DFT results

PET-OMAD-S (machine-learned potential) predicts that a substitutional germanium impurity at the silicon site (Ge(Si)) in cubic Li15Si4 [I-43d] (substitution level 1/8) has a ΔE_sub of -0.4 eV.
optB88-vdW predicts that Ta3Nb3W2 [Pmmm] has a N(E) within ~0.4 eV of EF of 1.107 states/eV per atom and a mixing enthalpy with respect to Pmmm Ta3W5 and Pmmm Ta3Nb5 of 10.11 meV/atom.